Computed values

1. Ag$_2$Al$_2$La (P4/nmm), neutral Ag-site vacancy (5-fold site), supercell size: 40 atoms: AM05 density of states within about 0.4 eV of the Fermi level 0.611 states/eV per atom